DFT results

r²SCAN+rVV10 run on one Ir atom on free-standing graphene with a six-atom hole (one ring) whose 6 rim atoms are replaced by N (remark: not checked against measurements; the atom falls into the opening, which then holds it; leaving the opening costs more) finished: barrier to pass through the sheet from where it lands = 0.00 eV
r²SCAN on r²SCAN+rVV10 geometries run on CoSi2(111) (bare, Si-Co-Si termination), C atom (bonded to 2 H, O and C; one of 4 alike) of intact adsorbed Si(OEt)4, θ = 0.91 nm⁻² finished: Bader charge of C (ground state) = 0.38 e, Bader charge of C (with the core hole, counting its charge) = -0.67 e, adsorbate's gain of Bader electrons with the core hole (which overstates the charge transfer) = 0.52, range of the initial-state C 1s shifts over the like atoms (highest less lowest) = 0.22 eV
r²SCAN+rVV10//rev-vdW-DF2 run on formation of one Zn adatom and one surface-bound acac ligand from Zn(acac) adsorbed on Co(0001), acac: acetylacetonate (remark: the same calculation in rev-vdW-DF2 missed its lab check; the saddle is mainly another motion than the bond's breaking) finished: activation barrier from the adsorbed reactant = 0.54 eV
HSE06 run on YPdZn (P-62m, hexagonal), relaxed using the r2SCAN functional finished: mean Fermi velocity = 4.93 ×10⁵ m/s